Simulation summary

low-cristobalite SiO2(101) (single-silanol coverage: 4.9 nm⁻²), band of the Si-O stretch of OH bonded to Si (mixed with the bend of OH bonded to Si; motion of the slab's own bonds; one mode per cell) at the reacting site before the step Hf-O-H* + Ti(OMe)4 → Hf-O-Ti(OMe)3* + MeOH (earlier: HfCl4 binds at O-H and loses Cl as HCl, then H2O replaces the grafted group's Cl with OH, releasing HCl (three times)), 1.6 nm² cell by PBEsol (remark: not checked against measurements) => infrared intensity I_⊥ (per cell, field perpendicular to the surface plane) 35 km/mol